Within HSE06 hybrid DFT, a nearest-neighbor P_{C}–F_{C} pair in 4H-silicon carbide (4H polytype, charge +1, spin 1/2, on the quasi-cubic site of C and the quasi-cubic site of C, about C1 symmetry, nucleus: F with 1 Si at 1.63 Å, part of the defect, 2.23 Å from the atom with the most spin) is found to have a net spin on the atom (in its Voronoi cell) of 0.063 electrons, a net s spin on the atom (in its PAW sphere) of 0.005 electrons and a net p spin on the atom (in its PAW sphere) of 0.019 electrons.
Sc on Hf's site next to W on Hf's site in monoclinic HfO2 [P21/c] (charge -1, spin 1, about C1 symmetry, nucleus: Hf with 7 O at 2.05 to 2.25 Å, 3.41 Å from the atom with the most spin) was studied in HSE06 hybrid DFT, where its net spin on the atom (in its Voronoi cell) equals 0.004 electrons and its net d spin on the atom (in its PAW sphere) equals 0.003 electrons.